Compound	Space group	Case	Functional	Remark	Result
fluorinated monoclinic HfO2(-111), with 18.3 F per nm²	-	ligand transfer F* + SiF2Cl2 → Cl* + SiF3Cl, which hands Cl to a top Hf atom (originally bonded to 5 F and 3 O), 1.31 nm² cell	r2SCAN+rVV10	this method missed its lab check on barriers; the barrier may be largely the molecule's release from another site; the starting site has a lower form; the surface is metastable, as it has a lower form	activation energy from the adsorbed state 1.08 eV; transition-state energy vs. reactants at infinite separation 0.53 eV; E_TS − E_products(ads) 0.64 eV
alpha-Al2O3	#167	Ge-for-Al substitution adjacent to a vacancy on the O sublattice, total magnetic moment 0 μB for q = -1 and 1 μB for q = -2	DFT (r2SCAN)	a lower electronic state was found; other motions may carry the capture; the carrier changes its orbital on the way; one vibration describes it poorly; such barriers missed their lab check, and real ones can be far lower	Marcus hole-capture barrier, q = -2 2.12 eV
amorphous GaZnO_x (Ga/Zn = 1/1)	-	Ga atom (with a share of the trapped electrons; neighbours O at 1.89, 1.90 and 1.97 Å; nearest metal Zn at 2.56 Å; 1.52 Å from the defect) at an O vacancy (charge 0; the missing O was bonded to 1 Ga and 2 Zn; nearest metals Ga at 1.5 Å, Zn at 1.8 Å, Zn at 2.1 Å, Ga at 2.8 Å and Ga at 3.3 Å)	LAK ΔSCF on r2SCAN geometries	not checked against measurements; a learned potential made the glass	ΔBE(Ga 2p) relative to the Ga mean in the defect-free film -0.27 eV
free-standing (110) film of 10 cation layers cut from zinc blende (F-43m) ZnO	-	indexed with a = 4.5 Å, b = 4.5 Å, c = 4.5 Å, (2×2) slab, each surface with 6 adsorbed H2O per 58 Å²	r2SCAN+rVV10	not checked against measurements	distance between cation planes 1 and 2, counting inward from the surface (average of top and bottom faces) 1.861 angstrom; distance between cation planes 2 and 3, counting inward from the surface (average of top and bottom faces) 1.514 angstrom; distance between cation planes 3 and 4, counting inward from the surface (average of top and bottom faces) 1.650 angstrom; distance between cation planes 4 and 5, counting inward from the surface (average of top and bottom faces) 1.580 angstrom; distance between cation planes 5 and 6, counting inward from the surface (average of top and bottom faces) 1.628 angstrom
elementary step CH3CHCH* + * → CH2CHCH* + H* on Ni2Al3(10-11) with Al termination	-	-	RPBE//rev-vdW-DF2	not checked against measurements	reaction energy relative to isolated adsorbed species, without coadsorbate interactions -0.40 eV
single Bi atom adsorbed on Nb(110)	-	-	RPBE	the same calculation in r2SCAN+rVV10 missed its lab check on barriers	adatom migration barrier for hopping in the most favorable direction 0.285 eV
Al_Zr–V_O pair at the 180° domain wall lying in the (010) plane of the polar o-phase (Pca2₁) of ZrO2	-	Pbca-type DW (tetragonal-mode reversal, no polar-layer shift), charge state +1, complex at (0, 0, 0) and (-0.25, -0.25, -0.25) of the nonpolar parent, 3-coordinate O site, 54 Å² of DW per complex	HSE06 on r2SCAN+rVV10 geometries	not checked against measurements; the defect partly reverses its neighbours; the defect changes its form as the wall passes; a layer can be half reversed, so the wall's places are only nominal; a lower form, in which an atom hops or much of the host moves, isn't counted; uncorrected for its images' field, which can attract the wall	defect-to-DW binding energy (positive means attraction) -0.083 eV
missing O atom near the interface of amorphous HfO2 with amorphous Al2O3	-	3.0 Å deep in the a-Al2O3 layer measured from interface 1, bonded to 3 Al	TASK	one site in one model; a metastable level in HSE06; not converged with the cell's size; a lower structure may be missing; the same calculation in HSE06 missed its lab check	(+2/+1) charge transition level above the VBM of amorphous HfO2 4.37 eV